Computed values

When a surface Ge atom (bonded to 3 Ge, and to Al of the adsorbate; 0.3 Å below the adsorbate-free surface's top heavy atom) beside reacted AlEt3 (split into C4H10Al (on Ge) and C2H5 (on Ge)) on bare Ge(100) p(2×2) surface with tilted dimers (adsorbed at an areal density of 0.78/nm²) is calculated with r2SCAN+rVV10 (remark: other products may be lower), the shortest bond length Ge-Ge is 2.46 Å, the longest bond length Ge-Ge is 2.51 Å and the bond length Ge-Al (to the adsorbate) is 2.44 Å.